First-principles data

WMoO6 (space group P21/m) by rVV10 → smallest first-neighbour distance of molybdenum 1.691 angstrom, maximum first-shell bond length around molybdenum 2.131 angstrom